{"formula": "monoclinic Pb4SSeTe2", "sg": "No. 6", "xc": "mBJ", "theoretical smallest valence-to-conduction band gap at the same k-point [eV]": 0.609}
{"formula": "rhombohedral Cs2Zn3ZrF12 (cesium zinc zirconium fluoride)", "sg": "No. 166", "case": "under biaxial strain of +2.4% in the (0001) plane", "xc": "DFT (LDA)", "cell volume per atom [A^3/atom]": 16.5}
{"formula": "Hg2ZnTe3", "sg": "C2", "case": "-2% biaxial strain in the (100) plane", "xc": "DFT (r2SCAN)", "elastic strain energy [meV atom⁻¹]": 2.351, "mean in-plane stress (negative in compression) [GPa]": -0.628}
{"formula": "GeSi2O6", "sg": "C222", "case": "-0.8% biaxial strain in the (001) plane", "xc": "DFT (PBE)", "remark": "doubtful: it includes the strain energy of another functional's geometry", "elastic strain energy [meV atom⁻¹]": 2.955}
{"formula": "AlB2N3", "sg": "P63/mmc", "case": "at 6 GPa", "xc": "SevenNet-l3i5+D3(BJ) (machine-learned potential)", "cell volume per atom [A^3/atom]": 9.3}
{"formula": "Cr2WMoN4", "sg": "Cm", "case": "+2.4% biaxial strain in the (100) plane", "xc": "DFT (PBE)", "cell volume per atom [A^3/atom]": 9.5}
{"formula": "MgZnSeTe", "sg": "Pmm2", "case": "+0.5% biaxial strain in the (001) plane", "xc": "PBEsol+U", "theoretical smallest valence-to-conduction band gap at the same k-point [eV]": 1.303}
{"formula": "tetragonal BaTi2HfO6 (barium titanium hafnium oxide)", "sg": "No. 121", "xc": "DFT (PBEsol)", "cell volume per atom [A^3/atom]": 11.8}